{"formula": "Zn2F3I", "sg": "Cm", "xc": "rVV10", "CBM effective mass [mₑ]": 0.40}
{"formula": "Cu2 Ge1 S3 Te1 Zn1", "sg": "Cm", "xc": "HISS", "remark": "doubtful", "CBM effective mass [mₑ]": 0.20}
{"formula": "Bi1 Ga1 O3", "sg": "R3̄", "xc": "HSE06+D3(BJ)", "CBM effective mass [mₑ]": 0.94}
{"formula": "Mg1 S1 Se1 Te1 Zn2", "sg": "Cm", "xc": "HSE06", "CBM effective mass [mₑ]": 0.16}